We ran PBEsol on Sc3AlN4 in I4/mmm (-0.5% biaxial strain in the (001) plane) (remark: doubtful: the gap is so narrow that the bands may be inverted) and found that its directional harmonic mean hole mass ⟨1/m_h*⟩⁻¹ is 0.304 m_0.

Experimentally, unstrained CdSe (P63mc) has a hole mass of 0.6 m_e. When cubic CdSe in F-43m, no. 216 ((111) biaxial strain, ε_∥ = +2.4%, ε_⊥ = 0) is calculated with LDA, the directional harmonic mean hole mass ⟨1/m_h*⟩⁻¹ is 0.131 m_0, the strain energy per atom is 12.48 meV/atom and the mean in-plane stress σ_∥ (positive = tensile) is 2.848 GPa.

Experiment gives K0.25Rb0.75Cl (alloy, rock salt, Fm-3m) a shear modulus of 7.92 GPa (300 K, Hill average from single-crystal stiffnesses, resonance) and a Poisson's ratio of 0.293 (300 K, Hill average from single-crystal stiffnesses, resonance). We ran PBE on Rb3KCl4 in Pm-3m and found that its directional harmonic mean hole mass ⟨1/m_h*⟩⁻¹ is 1.832 m_0, its polycrystalline shear modulus in the Voigt-Reuss-Hill approximation is 8.44 GPa, its aggregate Young's modulus Y (VRH) is 21.48 GPa, its highest phonon frequency at q = 0 for the cell used in the calculation is 130.3 cm-1, its formation energy referenced to the Fm-3m phases of KCl and RbCl is 6.078 meV/atom and its polycrystalline Poisson's ratio ν (Hill average) is 0.273.

When zinc-blende BP (ε_biax = +0.75% in the (110) plane) is calculated with GFN1-xTB (tight binding), the directional harmonic mean hole mass ⟨1/m_h*⟩⁻¹ is 0.237 m_0, the strain energy per atom is 1.668 meV/atom and the mean in-plane stress σ_∥ (positive = tensile) is 2.939 GPa.

When cubic Bi1 Co1 Ti1 in F-43m, no. 216 is calculated with r2SCAN, the directional harmonic mean hole mass ⟨1/m_h*⟩⁻¹ is 0.605 m_0.

When KBr in Fm-3m (on the lattice of RbBr) is calculated with r2SCAN, the directional harmonic mean hole mass ⟨1/m_h*⟩⁻¹ is 1.735 m_0.

We ran vdW-DF2 on cubic Mg1 O6 Pb2 W1 in Fm-3m, no. 225 (in the unit cell of Ba2MgWO6) (remark: doubtful) and found that its directional harmonic mean hole mass ⟨1/m_h*⟩⁻¹ is 1.972 m_0.

In experiments on Se1 Zn1 (F-43m), the hole mass is 0.6 m_e (density-of-states). We ran LAK on Se1 Zn1 and found that its directional harmonic mean hole mass ⟨1/m_h*⟩⁻¹ is 0.317 m_0.

We ran PBEsol+SOC on antifluorite Na2Se (external pressure of 2 GPa) and found that its directional harmonic mean hole mass ⟨1/m_h*⟩⁻¹ is 0.703 m_0.

When anti-CdCl2-type Cs2O in R-3m, no. 166 (external pressure of 4.5 GPa) is calculated with LDA, the directional harmonic mean hole mass ⟨1/m_h*⟩⁻¹ is 0.971 m_0.

When cubic Ca3 N1 Sb1 in Pm-3m, no. 221 is calculated with LDA, the directional harmonic mean hole mass ⟨1/m_h*⟩⁻¹ is 0.138 m_0.

When tetragonal Cd2 Hg1 Se1 Te2 in I-4m2, no. 119 is calculated with r2SCAN, the directional harmonic mean hole mass ⟨1/m_h*⟩⁻¹ is 0.096 m_0.

We ran WC on cubic Al2 Ru1 Ti1 in F-43m, no. 216 and found that its directional harmonic mean hole mass ⟨1/m_h*⟩⁻¹ is 0.610 m_0.

In the lab, Cd1 Te1 (F-43m) shows a hole mass of 0.75 m_e (zincblende). When Cd1 Te1 is calculated with PBEsol+D3, the directional harmonic mean hole mass ⟨1/m_h*⟩⁻¹ is 0.127 m_0.

We ran LDA on cubic ordered NaI0.25Br0.75 in Pm-3m, no. 221 and found that its directional harmonic mean hole mass ⟨1/m_h*⟩⁻¹ is 0.782 m_0, its polycrystalline shear modulus in the Voigt-Reuss-Hill approximation is 13.14 GPa, its aggregate Young's modulus Y (VRH) is 33.57 GPa, its highest phonon frequency at q = 0 for the cell used in the calculation is 207.2 cm-1, its formation energy referenced to the Fm-3m phases of NaI and NaBr is 19.64 meV/atom and its polycrystalline Poisson's ratio ν (Hill average) is 0.277.

We ran WC+SOC on rock-salt CaSe (external pressure of 6 GPa) and found that its directional harmonic mean hole mass ⟨1/m_h*⟩⁻¹ is 0.341 m_0.